| formula | system | theory | mean length of its O–Hf bonds with the surface prior to the kick [Å] | q(O) of the kicked atom (Bader partitioning, before recoil) [e] | mean Bader charge ⟨q_Hf⟩ of its bonding partners before the recoil [e] |
|---|---|---|---|---|---|
| hydroxylated monoclinic-HfO2(001) slab with 7.6 nm⁻² bridging OH | recoil ejection of O from the surface, oxygen at a depth of 2.22 Å from the slab's highest atom, attached through 3 O–Hf bonds, recoiling perpendicularly outward, 0 K, 1.06 nm² cell | DFT-r2SCAN | 2.10 | -1.31 | 2.62 |